PBEsol on r2SCAN geometries run on NbSi2 (P6222), Li migration by the vacancy mechanism, on Si's site, paired with a vacancy of Si (remark: the same calculation in r2SCAN missed its lab check) finished: activation energy of diffusion at a fixed vacancy concentration = 0.76 eV
HSE06 on r2SCAN+rVV10 geometries run on La- and Nb-codoped o-ZrO₂ (Pca2₁), La at 6.25% and Nb at 6.25% of the cation sublattice, coherent with the (001) plane of the polar phase at +2% biaxial strain, in its own most stable orientation, one SQS supercell (Zr₂₈La₂Nb₂O₆₄) (remark: not checked against measurements) finished: calculated band gap (counting any defect levels) = 4.70 eV